DFT results

gas-phase reaction SnEtCl3 → SnEtCl2 + Cl / a collision-limit estimate on ωB97M-V//PBE0-D3(BJ) (remark: not checked against measurements) / log10 k∞ (s⁻¹), upper bound, 200 °C -23.5 / log10 k∞ (s⁻¹), upper bound, 300 °C -16.4 / log10 k∞ (s⁻¹), upper bound, 400 °C -11.4
gas-phase reaction [In(OSiMe3)3]2 → 2 In(OSiMe3)3 / a collision-limit estimate on ωB97M-V//PBE0-D3(BJ) (remark: not checked against measurements) / log10 k∞ (s⁻¹), upper bound, 200 °C -7.1 / log10 k∞ (s⁻¹), upper bound, 300 °C -1.9 / log10 k∞ (s⁻¹), upper bound, 400 °C 1.7
the gas-phase reaction GeF4(PMe3) → GeF4 + PMe3 / a collision-limit estimate on PBE0-D3(BJ) (remark: not checked against measurements) / log10 k∞ (s⁻¹), upper bound, 200 °C 8.4 / log10 k∞ (s⁻¹), upper bound, 300 °C 10.0 / log10 k∞ (s⁻¹), upper bound, 400 °C 11.2
gas-phase reaction GaCl2Br → GaCl2 + Br / a collision-limit estimate on ωB97M-V//PBE0-D3(BJ) (remark: not checked against measurements) / log10 k∞ (s⁻¹), upper bound, 200 °C -20.2 / log10 k∞ (s⁻¹), upper bound, 300 °C -13.8 / log10 k∞ (s⁻¹), upper bound, 400 °C -9.3